DFT results

(101) face of alpha-cristobalite SiO2 carrying 4.9 hydroxyls per square nanometre as single silanols, surface O atom (bonded to Si, and to Hf of the adsorbate; 0.3 Å below the adsorbate-free surface's top heavy atom) beside the adsorbed product of the step O-HfCl3* + H2 → O-HfHCl2* + HCl (earlier: HfCl4 binds at O-H and loses Cl as HCl), adsorbed at an areal density of 0.61/nm²
functional: PBEsol ΔSCF on r2SCAN+rVV10 geometries
remark: its lab check passed, but had no case like this; the product may have lower forms
O 1s binding energy (referenced to the vacuum level of the adsorbate-free surface, calibrated to one measured line): 537.28 eV
oxygen 1s core-electron binding energy shift (ΔCEBE) from the same level in the substrate: -0.66 eV